Simulation summary

| compound | symmetry | theory | result | measured |
|---|---|---|---|---|
| K2Cu2PaSe4 | C2/m | r2SCAN+rVV10 | effective hole mass parallel to b 35 m₀ | - |
| C16H22F4I2N2 | P-1 | r2SCAN+rVV10 | effective mass of holes in the a direction 1.7 m₀; hole mass mh at 12° off the b-axis 17 m₀ | - |
| InSn2VCl8 | P-1 | r2SCAN+U+rVV10 | mh at 15° to the (001) plane normal 1.3 m₀; effective mass of holes in a direction inclined at 7° to [110] 6.8 m₀; effective mass of holes in a direction inclined at 13° to [1−10] 21 m₀ | - |
| Ag3Bi3NpS8 | R-3m | r²SCAN | hole eff. mass (ab plane) 0.28 m₀; mh* along c 0.59 m₀ | - |
| 4H-ZnSe | P63mc | r²SCAN | hole eff. mass (ab plane) 0.90 m₀; mh* along c 1.2 m₀ | ZnSe (F-43m): hole mass = 0.6 m_e (density-of-states); ZnSe (zincblende, F-43m): hole mass = 0.6 m_e (300 K) |
| BaBSe3 | P2_1/c | r2SCAN+rVV10 | effective hole mass parallel to b 0.73 m₀; effective mass of holes in a direction inclined at 7° to [10−1] 1.6 m₀; effective mass of holes in a direction inclined at 20° to [101] 2.9 m₀ | - |
| 2H-AgFeO2 | P63/mmc | r2SCAN+U | hole eff. mass (ab plane) 4.2 m₀; mh* along c 3.8 m₀ | - |
| ScSeS | P-1 | r²SCAN | hole mass mh at 13° off the b-axis 0.21 m₀; m* of holes at 29° from the normal to (100) 0.59 m₀; hole effective mass at 30° from the c axis 4.4 m₀ | - |
| K2ZrW3O12 | R-3m | r²SCAN | hole eff. mass (ab plane) 4.4 m₀; mh* along c 1.6 m₀ | - |
| Li4CaN2 | I4_1/amd | r²SCAN | hole eff. mass (ab plane) 2.3 m₀ | - |
| BaCuTaSe4 | P2_1/m | r2SCAN+rVV10 | effective hole mass parallel to b 0.45 m₀; hole effective mass mh* at 3° from [100] 1.7 m₀; mh at 3° to the (001) plane normal 3.4 m₀ | - |
| Rb3AgSe2 | R-3c | r2SCAN+rVV10 | hole eff. mass (ab plane) 19 m₀; mh* along c 12 m₀ | - |
| ZnMnF6 | P-31c | r2SCAN+U | hole eff. mass (ab plane) 9.9 m₀; mh* along c 14 m₀ | - |
| RaZrN2 | P4/nmm | r²SCAN | hole eff. mass (ab plane) 0.64 m₀; mh* along c 1.8 m₀ | - |
| Rb3GdI6 | C2 | r2SCAN+rVV10 | mh at 18° to the (001) plane normal 2.4 m₀; effective hole mass parallel to b 7.6 m₀; hole effective mass mh* at 18° from [100] 8.7 m₀ | - |
| RbPmF4 | Pnma | r²SCAN | effective hole mass parallel to b 11 m₀; effective mass of holes in the a direction 14 m₀ | - |